Calculated properties

Compound; Symmetry; System; Theory; Result
Ca4MgSe4Te; I4/m; -; r²SCAN+rVV10; bulk modulus 52 GPa
magnesium tin phosphide (MgSnP2); I-42d; -; QSGW; theoretical band gap 2.51 eV
barium mercury hafnium oxide (Ba24HgHf5O36); P-3; (11-20) surface plane; r²SCAN; ionization energy 3.50 eV
cesium nickel aluminum silicide (Cs2NiAl4Si2); I4/mmm; -; r²SCAN+rVV10; formation energy -0.24 eV per atom